Sb₂TeSe₂ (R-3m, rhombohedral) | vdW-DF-cx | calculated band gap 0.15 eV
Ni₂Pd₆Ag (I4/mmm, tetragonal) | r2SCAN meta-GGA | formation energy -0.03 eV per atom